First-principles data

SnSbAs [Imm2, no. 44] by r2SCAN+rVV10 → states at the Fermi level per eV per atom of its element (Sn 5s) 0.11, states at the Fermi level per eV per atom of its element (Sn 5p) 0.19, states at the Fermi level per eV per atom of its element (Sb 5s) 0.038, states at the Fermi level per eV per atom of its element (Sb 5p) 0.25, states at the Fermi level per eV per atom of its element (As 4s) 0.041, states at the Fermi level per eV per atom of its element (As 4p) 0.21
AlAg2Ca [R-3m, no. 166] by r2SCAN meta-GGA → states at the Fermi level per eV per atom of its element (Ca 3d) 0.33, states at the Fermi level per eV per atom of its element (Ag 4d) 0.054, states at the Fermi level per eV per atom of its element (Al 3p) 0.72
Ta3Fe2Ru [P4/mmm] by r2SCAN meta-GGA → states at the Fermi level per eV per atom of its element (Ta 5d) 0.61, states at the Fermi level per eV per atom of its element (Fe 3d) 0.45, states at the Fermi level per eV per atom of its element (Ru 4d) 0.32
Zn11NiY [C2/m, no. 12] by r2SCAN meta-GGA → states at the Fermi level per eV per atom of its element (Y 4d) 1.08, states at the Fermi level per eV per atom of its element (Ni 3d) 0.80, states at the Fermi level per eV per atom of its element (Zn 3d) 0.009
Al3Rh2Sr2 [C2/m, no. 12] by r2SCAN meta-GGA → states at the Fermi level per eV per atom of its element (Sr 4d) 0.37, states at the Fermi level per eV per atom of its element (Rh 4d) 0.31, states at the Fermi level per eV per atom of its element (Al 3p) 0.38
rock salt ScSb by r2SCAN+rVV10 → states at the Fermi level per eV per atom of its element (Sc 3d) 0.20, states at the Fermi level per eV per atom of its element (Sb 5s) 0.001, states at the Fermi level per eV per atom of its element (Sb 5p) 0.083
Zr10Si3Sb3 [P-62m, no. 189] by r2SCAN meta-GGA → states at the Fermi level per eV per atom of its element (Zr 4d) 0.77, states at the Fermi level per eV per atom of its element (Si 3p) 0.080, states at the Fermi level per eV per atom of its element (Sb 5s) 0.012, states at the Fermi level per eV per atom of its element (Sb 5p) 0.060
BiSnLa4Se2 [P2/m, no. 10] by r2SCAN+rVV10 → states at the Fermi level per eV per atom of its element (Se 4p) 0.046